1. chalcopyrite zinc tin diphosphide, under biaxial strain of -2% in the (001) plane: PBEsol+D3(BJ) energy relative to the unstrained cell 6.406 meV/atom, mean in-plane stress, positive in tension -2.398 GPa
2. Ru2PtNiN (ruthenium platinum nickel nitride) (space group P4/mmm, #123), at 10 gigapascals: WC density of states within about 0.2 eV of the Fermi level 1.221 states/eV per atom
3. HfMnAuRh (space group F-43m): DFT-LDA net magnetic moment 1.1 μB/atom
4. H2KO6RbS2 (space group P1, #1), +1.5% strain applied along the [001] axis: HSE lattice constant a 5.000 Å, lattice constant b 5.850 Å, lattice constant c 6.809 Å, density 2.621 g/cm³, mean distance to the nearest neighbour 1.547 Å, shortest distance from S to its first shell of neighbours 1.478 Å
5. intermetallic W5Cu (space group C2/m, #12): r²SCAN mean distance from the W site to its 12 nearest neighbours 2.822 Å
6. Ag2AlBSe4 (space group I-4, #82): vdW-DF2 mean electron effective mass 0.12 m_e
7. C6H12N2PdS4 (space group P-1), at 3 GPa: r2SCAN+rVV10 theoretical band gap 2.3 eV
8. Lu2ScO2 (lutetium scandium oxide) (space group I4/mmm, #139), same cell size and shape as Lu2BiO2: r²SCAN Poisson's ratio (Hill average) 0.276, longitudinal speed of sound in a polycrystal 3.212 km/s, transverse speed of sound in a polycrystal 1.788 km/s, elastic Debye temperature 222.1 K
9. La2Co4GeSb3 (space group P-4m2): SevenNet-0 (machine-learned potential) volume 19 Å³/atom
10. YRu3Si2 (yttrium ruthenium silicide) (space group P6/mmm, #191), under biaxial strain of +1% in the (10-10) plane: PET-MAD-S 1.6 (machine-learned potential) energy relative to the unstrained cell 3.145 meV/atom, mean in-plane stress, positive in tension 3.232 GPa
11. intermetallic NbNi5 (space group C2/m, #12): MACE-MPA-0 (machine-learned potential) formation energy -0.2 eV/atom
12. Fe4Ni5 (space group I4/m): GGA-PBEsol density of states within about 0.2 eV of the Fermi level 0.968 states/eV per atom, spin polarisation near the Fermi level -59.67 %, largest spin moment on one atom 2.573 μB
13. CsRb2RhO4 (cesium rubidium rhodium oxide) (space group I-4m2, #119): HSE theoretical band gap 1.3 eV
14. C8H10ClN3O (space group P-1, #2), at 0.5 gigapascals: DFT-LDA theoretical band gap 2.7 eV
15. intermetallic Rb3KCa2Pb2 (space group Pm, #6), under biaxial strain of +1% in the (100) plane: r²SCAN volume 53 Å³/atom
16. BaYFe2O5 (barium yttrium iron oxide) (space group P4/mmm, #123): HSE (remark: not the ground state) net magnetic moment 1.0 μB/atom
17. murdochite-type Mg6MnO8: GGA-PBEsol bulk modulus 148 GPa
18. GaAlAs2 (gallium aluminum arsenide) (space group Cm, #8): GGA-PBEsol hole mass (harmonic mean over directions) 0.181 m_e
19. MnAgTl2Te4 (manganese silver thallium telluride) (space group I-42m, #121): PET-OMat-S (machine-learned potential) lowest optical phonon at the zone centre (negative if imaginary) 26.04 cm⁻¹
20. AgLi2IrH6 (silver lithium iridium hydride) (space group P-3m1, #164): HSE volume 11 Å³/atom
21. IrSi (iridium monosilicide) (space group P21/c, #14), under biaxial strain of +1.2% in the (001) plane: r²SCAN lattice constant a 4.660 Å, lattice constant b 4.591 Å, lattice constant c 5.719 Å, density 13.12 g/cm³, mean distance to the nearest neighbour 2.398 Å, shortest distance from Ir to its first shell of neighbours 2.398 Å; vs observed: unstrained IrSi (MnP type, Pnma): density = 13.067 g/cm³ (X-ray density)
22. intermetallic MgNi4Ga3 (space group R-3m, #166), at 4 gigapascals: GGA-PBEsol volume 12 Å³/atom
23. Ba4ISbTe2 (space group I4/mmm, #139): DFT-LDA (remark: doubtful) mean electron effective mass 0.28 m_e
24. Al3As3InP (space group Pmm2, #25), -2.4% strain applied along the [001] axis: HSE lattice constant a 4.079 Å, lattice constant b 4.079 Å, lattice constant c 11.20 Å, density 4.025 g/cm³, mean distance to the nearest neighbour 2.450 Å, shortest distance from In to its first shell of neighbours 2.591 Å